crystal; space group; functional; E_form [eV/atom]
Zr3Ga; P63/mmc; MS1; -0.34